We ran PET-OMAD-S (machine-learned potential) on CsLiTeBr4Cl2 [C2] and found that its volume is 35.7 Å³/atom. Experiment gives unstrained Ga2S3 (Cc) a band gap of 3.2 eV. We ran DD-r2SCANH on hexagonal gallium(III) sulfide (ε_biax = -1% in the (0001) plane) and found that its calculated band gap is 3.51 eV. When Ca2LaTaO6 [R-3] (using the Sr2LaTaO6 cell parameters) is calculated with GAM (remark: without LO-TO splitting), the highest zone-center phonon is 674 cm-1. We ran GGA-PBEsol on AlBP2 [P-4m2] and found that its lattice constant a is 3.469 Å, its lattice constant c is 5.212 Å, its density is 2.640 g/cm³ and its mean distance to the nearest neighbour is 2.110 Å. We ran AM05 on Y3AuZn2 [P4/mmm] and found that its volume is 22.0 Å³/atom. We ran r²SCAN on ordered Ba0.5Sr0.5Te [R3m] and found that its volume is 40.9 Å³/atom. When HfPt2SSe5 [P3m1] is calculated with r2SCAN+D3(BJ), the calculated band gap is 0.36 eV. When Zr2Cu4SiGe3 [Amm2] is calculated with r²SCAN, the density is 7.499 g/cm³, the mean distance to the nearest neighbour is 2.461 Å, the lattice constant a is 5.376 Å, the lattice constant b is 5.373 Å, the lattice constant c is 10.46 Å and the mean distance from Si to its 5 nearest neighbours is 2.330 Å. When Cs2SeF2Br3Cl [Fmm2] is calculated with GGA-PBEsol, the formation energy is -1.52 eV/atom. When wolframite indium tantalate [P2/c] (+4.5% shear deformation between [100] and [010]) is calculated with DD-r2SCANH, the calculated band gap is 6.21 eV. When Ru2C [Pnnm] is calculated with HISS, the calculated band gap is 0.00 eV. We ran r2SCAN+D3(BJ)-ATM on Hf5Te [C2/m] and found that its formation energy is -0.17 eV/atom. We ran PET-OMat-S (machine-learned potential) on Zn3InAl [P63mc] and found that its shear modulus (Hill average) is 11.84 GPa, its Young's modulus (Hill average) is 33.11 GPa, its elastic constant C11 is 72.10 GPa, its elastic constant C12 is 45.75 GPa, its elastic constant C13 is 43.10 GPa and its elastic constant C33 is 83.86 GPa. When LaNi4Cu [F-43m] is calculated with GGA-PBEsol, the lowest optical phonon at the zone centre (negative if imaginary) is 89.43 cm⁻¹. When TiGe3C4 [P3m1] (on the lattice of TiSi3C4) is calculated with DFT-LDA, the calculated smallest direct gap is 1.404 eV. When half-Heusler TiIrAs is calculated with r²SCAN, the lattice constant a is 5.905 Å, the density is 10.16 g/cm³, the mean distance to the nearest neighbour is 2.557 Å, the shortest distance from As to its first shell of neighbours is 2.557 Å and the longest distance from As to its first shell of neighbours is 2.557 Å. We ran PET-MAD-S 1.6 (machine-learned potential) on Sn2Pb2STe2Se [Pm] (remark: doubtful: it includes the strain energy of another functional's geometry) and found that its formation energy is -0.44 eV/atom. When unstrained GeO2 (rutile, P42/mnm) is measured, the optical gap is 5.35 eV (direct-allowed transition). We ran revTPSS on alpha-cristobalite GeO2 [P41212] (-1.5% biaxial strain in the (100) plane, other dimensions held) and found that its calculated band gap is 3.75 eV. Measurements on unstrained MgAl2O4 (spinel, Fd-3m) find a static permittivity of 8.4 (single crystal, 298 K, at 1 MHz). We ran r²SCAN on normal spinel magnesium aluminate (+2% strain along the [110] axis, no transverse cell relaxation) and found that its static dielectric constant is 8.3. When PoCl [C2/m] is calculated with rVV10, the volume is 31.2 Å³/atom. When Ag3Ga2 [P-3m1] is calculated with PET-OMat-S (machine-learned potential) (remark: without LO-TO splitting), the highest zone-center phonon is 176 cm-1. When H2 (solid, P63/mmc) at ambient pressure is measured, the density is 0.088 g/cm³. When hydrogen [Pa-3] (pressurized to 4 GPa) is calculated with HSE06+D3 (remark: doubtful: the pseudopotential, basis or grid may have caused an error), the density is 0.264 g/cm³. We ran r²SCAN on VTiRh6 [P4/mmm] and found that its density of states within about 0.2 eV of the Fermi level is 0.625 states/eV per atom. We ran GGA-PBEsol on MnInSn [Pmmm] and found that its longitudinal speed of sound in a polycrystal is 3.946 km/s, its transverse speed of sound in a polycrystal is 2.225 km/s and its elastic Debye temperature is 268.9 K.